trigonal InAlCO (P3m1), Sn-for-In substitution (Sn_In), substitution level 1/9 | DFT-PBEsol (remark: doubtful) | density of states within about 0.4 eV of the Fermi level 0.082 states/eV per atom
rhombohedral NiCoO2 (R-3m), Bi-for-Co substitution (Bi_Co), substitution level 1/7 | DFT-PBEsol | density of states within about 0.4 eV of the Fermi level 0.635 states/eV per atom | spin polarisation near the Fermi level -14.78 % | net spin moment of the cell 2.505 μB | largest spin moment on one atom 0.495 μB
orthorhombic iridium oxide (Cmmm), neutral Ir vacancy (V_Ir) (site 2 of 2), biaxially strained by +1% in the (110) plane, cell of 24 atoms | DFT-PBEsol | density of states within about 0.4 eV of the Fermi level 0.594 states/eV per atom
TiNbRu2 (P4/mmm) | DFT-PBEsol (remark: doubtful) | density of states within about 0.4 eV of the Fermi level 0.817 states/eV per atom